Calculated properties

| formula | space group | functional | bulk modulus B [GPa] |
|---|---|---|---|
| IrMn2B2 | Cmmm, #65 | r2SCAN | 230 |
| Si4O11B2 | P1, #1 | r²SCAN+rVV10 | 32 |
| RhInLi2F8 | P21212, #18 | r2SCAN | 81 |
| RbBa2PBr2 | P63/mmc | r2SCAN | 23 |
| NiBa2Ge2 | P21/m, #11 | r2SCAN | 38 |
| AlGa2Ru2 | I4/mmm, #139 | r2SCAN | 192 |
| Cu3Bi2LuO3Se3 | Pmmn, #59 | r2SCAN | 90 |
| IrSnTe | P21/c, #14 | r²SCAN+rVV10 | 123 |
| V2Ba2O5 | P4/mmm, #123 | r2SCAN | 127 |
| Mg4NiRh6As6 | Im-3m | r2SCAN | 127 |
| H4OCdCl2BrF | C2/m, #12 | r²SCAN+rVV10 | 19 |
| CaTlCsSi4O10 | P-1, #2 | r²SCAN+rVV10 | 40 |
| SnCoHo | Pnma, #62 | r2SCAN | 80 |
| W2NbSe2S3Cl | R3m, #160 | r²SCAN+rVV10 | 55 |
| Rb2BaHfO4 | P2/c | r²SCAN+rVV10 | 75 |
| ordered LaGa0.5Al0.5N2 | I-4, #82 | r2SCAN | 136 |
| Al3AsS3 | C2221, #20 | r²SCAN+rVV10 | 49 |
| Ir2CoTc5 | Amm2, #38 | r2SCAN | 320 |
| AlZr2SiSe2 | P-4m2 | r2SCAN | 112 |
| Ac2Pd6Si | Pmmn | LDA | 135 |
| ordered Mg5.75Zn0.25SbAsN2 | Pmm2, #25 | r2SCAN | 91 |
| AlFe2Mn2WVSi | P-4m2, #115 | r2SCAN | 269 |
| Y7Ge6Se20 | P2/m, #10 | r²SCAN+rVV10 | 27 |
| Sc4TeSe5 | Fdd2 | r²SCAN+rVV10 | 53 |